According to r2SCAN+rVV10, ordered In$_{0.25}$Ga$_{0.75}$Te [I422] has a D$_{calc}$ of 6.02 g cm⁻³, an energy above the convex hull of competing phases of 134 meV atom⁻¹ and a cohesive energy E$_{c}$ of 3.01 eV/atom.

According to r2SCAN, Hf$_{4}$Sn$_{2}$C$_{3}$ [P$\bar{3}$m1] has a formation energy from the elements of -0.82 eV/atom.